DFT results

Within one-shot HSE06 on r2SCAN+rVV10 orbitals and geometries, a t-Hf₀.₅Zr₀.₅O₂ (001) slab in vacuum (P42/nmc, 6 cation layers) (indexed on a 3.6 × 3.6 × 5.2 Å cell, Hf and Zr in alternate planes, with 2 × (O added as a peroxide) on each face per 26 Å² cell) (remark: not checked against measurements; the bare film is only metastable; it may have no barrier to the lower form; only metastable) is found to have an energy change from the bare film (per O added as a peroxide, taking up O2, negative if favorable) of 0.522 eV and a change in ionisation energy from the bare film (from the bulk band edge, mean of both faces) of 1.18 eV. Within HSE06 on r2SCAN+rVV10 geometries, an unsupported (100) nanosheet comprising 6 cationic layers of c-ZrO₂ (Fm-3m) (with 2 H2O taken up on each face per 26 Å² cell) (remark: the same calculation in r2SCAN+rVV10 missed its lab check; the film left that phase as it relaxed, and what it became depends on the search; the bare film was held to its symmetry) is found to have an energy change from the bare film (per H2O taken up, negative if favorable) of -2.086 eV.